DFT results

## Cd4Te3S in R3m, (11-20) surface
r²SCAN+rVV10 results
γ_surf: 0.35 J/m²